Calculated properties

crystal; functional; remark; thermochemical threshold Eth(0 K) [eV]
gas-phase ion-pair formation e⁻ + SnH(NMe2)2 → Sn(NMe2)2⁺ + H⁻ + e⁻; CCSD(T)//ωB97X-D3(BJ); not checked against measurements; 7.56